First-principles data

Task: estimate the optB88-vdW//rev-vdW-DF2 result for the reaction Ir(CH2CHCHCH2)(Cp)* → Ir(Cp)* + CH2CHCHCH2* on Ir(100) (remark: the same calculation in rev-vdW-DF2 missed its lab check; the path may rise further; only an estimate, as no saddle converged).
Answer: E_TS − E_IS, with the adsorbed reactant as initial state 1.67 eV and E_TS − E(gas-phase reactant) 0.23 eV

Task: estimate the DFT (r2SCAN) result for W vacancies on Si-terminated WSi2(101) (C11b) (most stable bulk-truncated termination) (remark: not checked against measurements; its lowest form is Si vacancy plus Si on W's site; a lower path may exist; a lower form of the defect may exist; may depend on the cell's size; may not be converged with the cell's size; uses lower magnetic states in which it wasn't relaxed; this ideal face wouldn't be stable in equilibrium).
Answer: ν_0 across [010] from the Vineyard formula 610 THz and magnitude of the imaginary phonon frequency at the diffusion saddle point, across [010] 2.5 THz